{"formula": "third transition state in the aqueous cleavage of the Nb-N bond of NbO(OH)2-NHNbO(OH)2 (a cluster model of the oxidised surface of a nitride of Nb) by HF", "case": "3 further explicit waters, etchant at 1 mol/L, a path on which the metal first binds the new group; at this point: Nb-N breaks and H transfer", "xc": "B3LYP-D4/C-PCM", "d(Nb–N) for the bond to the leaving group [Å]": 2.964, "magnitude of the unstable-mode frequency [cm⁻¹]": 56}